First-principles data

Q: What does r2SCAN meta-GGA give for the (11-1) surface of HfGe2O6 (space group C2/c) (ending in O over Ge, from the bulk band edges)?
A: The ionization energy is 8.6 eV.

Q: What does HSE06 hybrid DFT give for the (010) facet of BaNb2O6 (space group Pbam) (a half layer of Ba termination above O, from the bulk band edges)?
A: The ionization energy is 6.6 eV.

Task: estimate the r2SCAN meta-GGA result for the (100) facet of K2Mo2O7 (space group P-1) (O termination above O, from the bulk band edges).
Answer: ionization energy 7.3 eV

Task: estimate the HSE06 hybrid DFT result for the (001) facet of CuO3Sr2 (space group Immm) (O termination above Sr, from the bulk band edges).
Answer: ionization energy 3.8 eV

Q: What does r2SCAN meta-GGA give for the (120) facet of InN4TaZn2 (space group Pmn2_1) (ZnN termination above In, N and ZnN, from the bulk band edges)?
A: The ionization energy is 5.5 eV.

Q: What does HSE06 hybrid DFT give for the (010) facet of Cs2MnSnTe4 (space group Fddd) (2 Te termination above Cs2MnSn, from the bulk band edges)?
A: The ionization energy is 5.4 eV.

Task: estimate the r2SCAN+U result for the (100) facet of A-site-ordered perovskite Cu3Fe4GdO12 (a half layer of O termination above a half layer of Fe, a half layer of O and 2 O, from the bulk band edges).
Answer: ionization energy 6.2 eV

Q: What does r2SCAN meta-GGA give for the (10-12) surface of BaZnMo2O8 (space group P-3m1) (ending in half a plane of O over half a plane of O and MoO2, from the bulk band edges)?
A: The ionization energy is 7.7 eV.

Q: What does HSE06 hybrid DFT give for the (001) facet of Al2Ca3O8Ti (space group P2_1) (2 O termination above Ti, from the bulk band edges)?
A: The ionization energy is 7.3 eV.

Q: What does r2SCAN meta-GGA give for the (021) facet of CaIrO3-type GeMgO3 (a half layer of Ge termination above O, from the bulk band edges)?
A: The ionization energy is 7.4 eV.

Q: What does r2SCAN meta-GGA give for the (001) surface of Ba4Cu2O7 (space group P21/c) (ending in O over Ba, O and Cu, from the bulk band edges)?
A: The ionization energy is 4.2 eV.

Q: What does HSE06 hybrid DFT give for the (010) facet of N6Zn (space group P2_1/c) (N termination above N, from the bulk band edges)?
A: The ionization energy is 7.8 eV.

Q: What does HSE06 hybrid DFT give for the (130) facet of In2Te3 (space group Imm2) (In termination above Te, from the bulk band edges)?
A: The ionization energy is 5.7 eV.

Task: estimate the r2SCAN meta-GGA result for the (100) facet of AgSeTl (space group Pnma) (a half layer of Tl termination above AgSe, AgSe and 2 Tl, from the bulk band edges).
Answer: ionization energy 4.1 eV

Q: What does r2SCAN+rVV10 give for the (100) facet of Ba2InS5Sc (space group Cmc2_1) (Ba2InS5Sc termination above Ba2InS5Sc, from the bulk band edges)?
A: The ionization energy is 5.2 eV.

Q: What does HSE06 hybrid DFT give for the (011) facet of CuKSe3Zr (space group Cmcm) (Cu termination above 2 Se, from the bulk band edges)?
A: The ionization energy is 5.3 eV.

Task: estimate the r2SCAN meta-GGA result for the (001) facet of AgCd2GaS4 (space group I-42m) (a half layer of Cd termination above 2 S, from the bulk band edges).
Answer: ionization energy 5.6 eV

Q: What does HSE06 hybrid DFT give for the (001) facet of AlCuGeS4 (space group I-4) (2 S termination above CuAl, from the bulk band edges)?
A: The ionization energy is 6.7 eV.

Q: What does HSE06 hybrid DFT give for the (11-23) facet of C4CaO12Zn3 (space group R32) (O termination above 2 O and C, from the bulk band edges)?
A: The ionization energy is 7.7 eV.

Task: estimate the r2SCAN meta-GGA result for the (100) surface of iridarsenite (IrAs2) (space group P21/c) (ending in As over Ir, from the bulk band edges).
Answer: ionization energy 5.3 eV

Q: What does r2SCAN+rVV10 give for the (010) facet of C12H10N2O4SZn (space group C2/c) (2 O termination above S, 2 O, a half layer of H, Zn, C2H2, C2N2 and C4H2, from the bulk band edges)?
A: The ionization energy is 8.7 eV.

Q: What does r2SCAN meta-GGA give for the (110) facet of trirutile O6Ta2Zn (2 O termination above O, from the bulk band edges)?
A: The ionization energy is 7.6 eV.

Q: What does r2SCAN meta-GGA give for the (101) surface of CuGaTeS (space group I212121) (ending in Cu over S, from the bulk band edges)?
A: The ionization energy is 5.0 eV.

Task: estimate the HSE06 hybrid DFT result for the (101) facet of BaS4Sn2 (space group Pnma) (a half layer of Sn termination above 2 S, from the bulk band edges).
Answer: ionization energy 5.1 eV

Task: estimate the r2SCAN meta-GGA result for the (001) surface of K2Na(NH2)3 (space group P42/m) (ending in half a plane of K over 2 H, from the bulk band edges).
Answer: ionization energy 4.0 eV

Task: estimate the HSE06 hybrid DFT result for the (110) facet of cubic perovskite CsF3Hg (space group Pm-3m) (a half layer of F termination above CsHgF, from the bulk band edges).
Answer: ionization energy 7.7 eV

Q: What does HSE06 hybrid DFT give for the (001) facet of AlPS4 (space group P222) (2 S termination above AlP and 2 S, from the bulk band edges)?
A: The ionization energy is 6.8 eV.

Q: What does r2SCAN meta-GGA give for the (110) facet of As4CdGe2Zn (space group I-4) (CdGeAs2 termination above As, from the bulk band edges)?
A: The ionization energy is 5.0 eV.

Q: What does HSE06 hybrid DFT give for the (010) facet of As2Fe2H2O10Zn (space group P2_1/c) (O termination above FeAsO3H, from the bulk band edges)?
A: The ionization energy is 9.3 eV.

Task: estimate the r2SCAN+rVV10 result for the (-111) surface of C14H20CuN4O12Zn (space group P-1) (ending in H over H, O, H2O2, H and C2H, from the bulk band edges).
Answer: ionization energy 4.7 eV

Task: estimate the r2SCAN meta-GGA result for the (100) facet of H5K3O14P4 (space group C2/c) (a half layer of H termination above O, from the bulk band edges).
Answer: ionization energy 7.8 eV

Q: What does HSE06 hybrid DFT give for the (110) facet of pyrite-type S2Zn (S termination above Zn (out of Zn2S2) and S, from the bulk band edges)?
A: The ionization energy is 6.0 eV.